Simulation summary

amorphous InGaZnO4 (cooled at 3 K/ps), O atom (bonded to 3 In and 1 Ga; 3.05 Å from the defect) at an O vacancy (charge 0; the missing O was bonded to 1 In, 1 Ga and 2 Zn; nearest metals Zn at 1.7 Å, Ga at 1.8 Å, Zn at 2.3 Å, In at 2.4 Å and Zn at 2.9 Å) by r²SCAN (remark: not checked against measurements; a learned potential made the glass; with the core hole its sign may differ) => initial-state oxygen 1s core-electron binding energy minus its mean value in the film without defects 0.15 eV, ΔE$_B$(O 1s, initial state) with respect to the same site in the defect-free cell -0.06 eV